First-principles data

In3AsS3 [Cm] was studied in DFT (PBEsol), where its onset of strong absorption (10 per μm) equals 2.157 eV, its reflectance at 589 nm equals 28.04 %, its refractive index at 589 nm equals 3.185, its extinction coefficient at 589 nm equals 0.435, its refractive index at 193 nm equals 1.671 and its extinction coefficient at 193 nm equals 1.943.
Within DFT (PBEsol), As2SeO6 [Ccce, orthorhombic] is found to have an onset of strong absorption (10 per μm) of 2.558 eV, a reflectance at 589 nm of 27.19 %, a refractive index at 589 nm of 3.179, an extinction coefficient at 589 nm of 0.028, a refractive index at 193 nm of 1.670 and an extinction coefficient at 193 nm of 1.828.